DFT results

At the HISS level, a near-interface Ge dangling bond backed by three Ge, GeO₂ on Ge(001) (0.9 Å into the Ge from interface 1, total charge 0, reaction: Ge• + HF → Ge-F + H) (remark: one path at one site in one model; a route with other bond changes is lower; more than one step, with one saddle converged; not checked against measurements) shows an energy of the transition state with respect to the neutral dangling bond plus free HF of 1.66 eV. At the hybrid DFT (HSE06) level, a near-interface Si dangling bond backed by three Si, HfSiO₄ on Si(001) (0.6 Å into the Si from interface 1, the upper (001) face of Si against HfSiO4, total charge 0, reaction: Si• + HF → Si-F + H) (remark: one path at one site in one model; the released atom ends up bonded, not free; more than one step, with one saddle converged; not checked against measurements) shows an energy of the transition state with respect to the neutral dangling bond plus free HF of 0.95 eV. At the LC-ωPBE level, a Si DB with three O nearest neighbours near the Si(001)/SiO₂ interface (model #2) (2.6 Å into the amorphous SiO2 from interface 1, total charge 0, reaction: Si• + HF → Si-F + H) (remark: one path at one site in one model; the released atom ends up bonded, not free; may include a change elsewhere in the stack; not checked against measurements) shows an energy of the transition state with respect to the neutral dangling bond plus free HF of 1.10 eV and a ΔE_rxn (separated reactants → separated products) of -1.11 eV. At the r²SCAN+rVV10 level, an unsaturated bond on a Ga atom bonded to three N atoms, close to the interface of SiO₂ on the polar faces of Al₀.₂₅Ga₀.₇₅N (0.6 Å into the Al0.25Ga0.75N from interface 1, the metal face, (0001), of Al0.25Ga0.75N against SiO2, total charge 0, reaction: among the atoms of Ga• + HF, a step that breaks O-H and forms O-H) (remark: one path at one site in one model; a more direct path may be much lower; more than one step, with one saddle converged; not checked against measurements) shows an energy of the transition state with respect to the neutral dangling bond plus free HF of -0.18 eV. At the r²SCAN+rVV10 level, an unsaturated Ga bond with As_2O back-bonds near the interface of Al₂O₃ on cation-terminated In₀.₅Ga₀.₅As(001) (0.5 Å into the In0.5Ga0.5As from interface 2, the lower cation-terminated (001) face of In0.5Ga0.5As against Al2O3, total charge 0, reaction: among the atoms of Ga• + HF, a step that breaks In-As, In-F, Al-O and O-H and forms Ga-F, In-H and Al-F) (remark: one path at one site in one model; a more direct path may be much lower; not checked against measurements) shows an energy of the transition state with respect to the neutral dangling bond plus free HF of -0.08 eV.